Simulation summary

RPBE run on oxygen diffusing along a symmetric Σ3 (112)[1-10] tilt grain boundary in BCC molybdenum (remark: the same calculation in r2SCAN missed its lab check) finished: solute segregation energy from the preferred site in bulk molybdenum (negative for binding) = -1.48 eV